{"compound": "CrTiNa2S4", "space_group": "P2/m", "system": "in the Na2TiCrSe4 lattice", "method": "GGA-PBEsol", "softest optical mode frequency at q = 0 (negative if unstable) [cm⁻¹]": 84.99}
{"compound": "Cs2SnH6", "space_group": "Fm-3m", "method": "GGA-PBEsol", "softest optical mode frequency at q = 0 (negative if unstable) [cm⁻¹]": 63.45}